First-principles data

ordered AlP₀.₄As₀.₆ [C2] was studied in HSE06 hybrid DFT (remark: doubtful), where its me* equals 0.31 m_0.
Within HISS, a nanosheet of WFeO₄Cl [P4/nmm] (2 layers) (remark: not the ground state) is found to have a me* of 1.11 m_0.
HgAuS [C2/m] was studied in r2SCAN meta-GGA, where its me* equals 0.23 m_0.
Within OFR2, TiSi3C4 [Cm] (remark: doubtful) is found to have a me* of 0.50 m_0.